Computed values

SnHgTeSe, sheet, +0.75% uniaxial strain in its plane, at right angles to a shortest lattice vector | PBE | transverse in-plane strain ε_trans: -0.238 %
Ga2Al2SbPAs2 in Aem2, -1.5% biaxial strain in the (010) plane | LDA | electron effective mass: 0.14 m_e